First-principles data

We ran a learned potential on tetragonal PtPdMg₂ in I4/mmm (pair: Pd Pt) and found that its lowest energy to swap two atoms with a machine-learned force field (MLFF-optimized cells, not reoptimized by DFT) is 0.09 eV and its MLIP energy of the most stable alternative ordering relative to the crystal (smallest cells, or any cell if clearly below the crystal, relaxed with the MLIP but not DFT) is 7 meV atom⁻¹.
When orthorhombic InGeSb in Pnma (pair: In Sb) is calculated with a learned potential, the lowest energy to swap two atoms with a machine-learned force field (MLFF-optimized cells, not reoptimized by DFT) is 1.49 eV and the MLIP energy of the most stable alternative ordering relative to the crystal (smallest cells, or any cell if clearly below the crystal, relaxed with the MLIP but not DFT) is 6 meV atom⁻¹.